r2SCAN meta-GGA gives the B2 Fe2 Y1 (001) surface [I4/mmm] (terminated by Y over B and, on the other side, terminated by B over 2 Fe) an average surface formation energy of 2.10 J/m² and a half the trace of the mean surface stress tensor (tensile positive) of -0.8 N/m.

r2SCAN meta-GGA gives the Ag3 Au1 Sr2 (20-1) surface [Cm] (terminated by SrAg over Au and, on the other side, terminated by SrAg over Ag) an average surface formation energy of 0.63 J/m² and a half the trace of the mean surface stress tensor (tensile positive) of 0.4 N/m.

r2SCAN meta-GGA gives the (111) surface of TiRuRhGa [F-43m] (ending in half a plane of Ti over Rh and, on the other side, ending in half a plane of Ti over Ru) an average surface formation energy of 2.89 J/m² and a half the trace of the mean surface stress tensor (tensile positive) of 1.3 N/m.

r2SCAN meta-GGA predicts that the As1 Mg1 Pd5 (001) surface [P4/mmm] (terminated by As over 2 Pd and, on the other side, terminated by 2 Pd over MgPd) has an average surface formation energy of 1.48 J/m² and a half the trace of the mean surface stress tensor (tensile positive) of 1.4 N/m.

r2SCAN meta-GGA gives the Nb1 P2 (001) surface [C2/m] (terminated by a half layer of P over P and, on the other side, terminated by a half layer of P over Nb) an average surface formation energy of 1.71 J/m² and a half the trace of the mean surface stress tensor (tensile positive) of 2.0 N/m.

r2SCAN meta-GGA gives the Bi2 Fe1 O6 (001) surface [P42/mnm] (terminated by FeO2 over BiO2 and, on the other side, terminated by BiO2 over BiO2) an average surface formation energy of 0.82 J/m² and a half the trace of the mean surface stress tensor (tensile positive) of 0.3 N/m.

r2SCAN meta-GGA gives the Dy1 Pd1 Zn1 (10-10) surface [P-62m] (terminated by a half layer of Zn over Pd and, on the other side, terminated by a half layer of Zn over Dy1 Pd1 Zn1) an average surface formation energy of 1.32 J/m² and a half the trace of the mean surface stress tensor (tensile positive) of 0.4 N/m.

r2SCAN meta-GGA gives the S3 Se1 Zn4 (110) surface [P-43m] (terminated by Zn2S2 over Zn2SeS and, on the other side, terminated by Zn2SeS over Zn2S2) an average surface formation energy of 0.50 J/m² and a half the trace of the mean surface stress tensor (tensile positive) of 0.2 N/m.

r2SCAN meta-GGA predicts that the Al2 S4 Sr1 (001) surface [Fddd] (terminated by a half layer of Sr over S) has an average surface formation energy of 0.52 J/m², an offset of the empty surface band minimum below the bulk CBM of 0.57 eV and a half the trace of the mean surface stress tensor (tensile positive) of -0.4 N/m.

r2SCAN meta-GGA gives the Bi6 Mg1 Nb3 O18 (001) surface [P1] (terminated by 2 O over 2 Bi and, on the other side, terminated by O over O and Nb2O) an average surface formation energy of 0.64 J/m² and a half the trace of the mean surface stress tensor (tensile positive) of 1.6 N/m.

r2SCAN meta-GGA predicts that the Al1 B2 Rh5 Sc2 (210) surface [P4/mbm] (terminated by Sc over 2 Rh (out of Rh3Al) and Sc and, on the other side, terminated by Sc over RhAl (out of Rh3Al) and Sc) has an average surface formation energy of 2.46 J/m² and a half the trace of the mean surface stress tensor (tensile positive) of 1.8 N/m.

r2SCAN meta-GGA predicts that the β-W (111) surface (terminated by W over 3 W and, on the other side, terminated by 3 W over W) has an average surface formation energy of 3.95 J/m² and a half the trace of the mean surface stress tensor (tensile positive) of 3.6 N/m. Experiment gives W (Im-3m) a mean surface energy of 2.765 J/m².

r2SCAN meta-GGA gives the Ba2 Nb15 O32 (0001) surface [R-3] (terminated by Nb over Ba and, on the other side, terminated by Ba over 3 O) an average surface formation energy of 1.27 J/m² and a half the trace of the mean surface stress tensor (tensile positive) of -1.0 N/m.

r2SCAN meta-GGA gives the Sc2 Te1 (101) surface [Pnma] (terminated by Te over Sc and Te and, on the other side, terminated by Sc over Sc) an average surface formation energy of 0.98 J/m² and a half the trace of the mean surface stress tensor (tensile positive) of 0.5 N/m.

r2SCAN meta-GGA gives the (100) surface of TaPtAl [F-43m] (ending in Pt over TaAl and, on the other side, ending in TaAl over Pt) an average surface formation energy of 2.60 J/m² and a half the trace of the mean surface stress tensor (tensile positive) of 1.8 N/m.

r2SCAN meta-GGA gives the Al20 Sc1 V2 (111) surface [Fd-3m] (terminated by 3 Al over VAl3 and, on the other side, terminated by Sc over 3 Al) an average surface formation energy of 1.06 J/m² and a half the trace of the mean surface stress tensor (tensile positive) of 2.4 N/m.

r2SCAN meta-GGA predicts that the Ba1 Cu2 O4 Sr1 (100) surface [Amm2] (terminated by SrCuO2 over BaCuO2 and, on the other side, terminated by BaCuO2 over SrCuO2) has an average surface formation energy of 0.87 J/m², an offset of the empty surface band minimum below the bulk CBM of 0.30 eV and a half the trace of the mean surface stress tensor (tensile positive) of 1.6 N/m.

r2SCAN meta-GGA gives the Cr3Si-type Nb3Sb (110) surface (terminated by Sb over Nb and, on the other side, terminated by Nb over Nb and Nb) an average surface formation energy of 2.07 J/m² and a half the trace of the mean surface stress tensor (tensile positive) of 2.8 N/m.

r2SCAN+rVV10 gives the Au1 Ba2 Cu1 Sb2 (0001) surface [P-6m2] (terminated by a half layer of Ba over AuSb and, on the other side, terminated by a half layer of Ba over CuSb) an average surface formation energy of 0.95 J/m² and a half the trace of the mean surface stress tensor (tensile positive) of 0.2 N/m.

r2SCAN meta-GGA predicts that the (10-11) surface of Nd3MnAlS7 [P63] (ending in S over S and Nd) has an average surface formation energy of 0.83 J/m² and a half the trace of the mean surface stress tensor (tensile positive) of 0.0 N/m.

r2SCAN+rVV10 gives the (40-1) surface of MnCr2Se6 [C2/m] (ending in Se over Se, Mn, Se and Cr and, on the other side, ending in Se over Se, Cr, Se and Cr) an average surface formation energy of 0.47 J/m² and a half the trace of the mean surface stress tensor (tensile positive) of 0.6 N/m.

r2SCAN+rVV10 predicts that the (10-1) surface of La2YHfAs4 [P2/m] (ending in As over LaY and, on the other side, ending in LaHfAs2 over As) has an average surface formation energy of 0.86 J/m² and a half the trace of the mean surface stress tensor (tensile positive) of 1.3 N/m.

r2SCAN meta-GGA gives the Ag2 Al1 B1 S4 (102) surface [I-4] (terminated by 2 S over Ag2AlBS and, on the other side, terminated by S over Ag2AlBS) an average surface formation energy of 0.48 J/m², an energy of filled surface states above the top of the valence band of 0.49 eV, an offset of the empty surface band minimum below the bulk CBM of 0.45 eV and a half the trace of the mean surface stress tensor (tensile positive) of 0.3 N/m.

r2SCAN+rVV10 gives the Bi2 La1 Li1 (001) surface [P4/nmm] (terminated by 2 Bi over La and, on the other side, terminated by La over Bi) an average surface formation energy of 1.12 J/m² and a half the trace of the mean surface stress tensor (tensile positive) of -0.3 N/m.

r2SCAN meta-GGA gives the Ta1 W1 (001) surface [Cm] (terminated by Ta over Ta and W and, on the other side, terminated by W over Ta and W) an average surface formation energy of 3.41 J/m² and a half the trace of the mean surface stress tensor (tensile positive) of 2.9 N/m.

r2SCAN meta-GGA gives the (101) surface of Zr3Pd4Bi2Sb2 [I-42m] (ending in Bi over Pd and, on the other side, ending in Pd over ZrSb) an average surface formation energy of 1.27 J/m² and a half the trace of the mean surface stress tensor (tensile positive) of 1.1 N/m.

r2SCAN meta-GGA gives the Cd8 Ge4 Sr3 (001) surface [I4/mmm] (terminated by a half layer of Cd over Sr and, on the other side, terminated by a half layer of Cd over 2 Cd) an average surface formation energy of 0.90 J/m² and a half the trace of the mean surface stress tensor (tensile positive) of 1.0 N/m.

r2SCAN meta-GGA predicts that the B2 C1 Ni2 Th1 (101) surface [I4/mmm] (terminated by Ni over B and, on the other side, terminated by Th over Ni) has an average surface formation energy of 2.09 J/m² and a half the trace of the mean surface stress tensor (tensile positive) of 0.9 N/m.

r2SCAN meta-GGA predicts that the Ba1 Ga2 O8 Si2 (110) surface [C2/c] (terminated by O over Si) has an average surface formation energy of 1.02 J/m², an energy of filled surface states above the top of the valence band of 0.88 eV and a half the trace of the mean surface stress tensor (tensile positive) of -0.3 N/m.

r2SCAN meta-GGA predicts that the Al8 Ni1 Sc2 (001) surface [P4/mmm] (terminated by ScAl over 2 Al and, on the other side, terminated by 2 Al over ScAl) has an average surface formation energy of 1.39 J/m² and a half the trace of the mean surface stress tensor (tensile positive) of 1.9 N/m.

r2SCAN meta-GGA gives the Co1 Fe6 Si1 (101) surface [P4/mmm] (terminated by 2 Fe over 2 Fe and CoSi and, on the other side, terminated by 2 Fe over CoSi) an average surface formation energy of 2.61 J/m² and a half the trace of the mean surface stress tensor (tensile positive) of 1.5 N/m.

r2SCAN meta-GGA predicts that the (001) surface of Cu3Si [I4/mmm] (ending in 2 Cu over CuSi and, on the other side, ending in CuSi over 2 Cu) has an average surface formation energy of 1.63 J/m² and a half the trace of the mean surface stress tensor (tensile positive) of 1.0 N/m.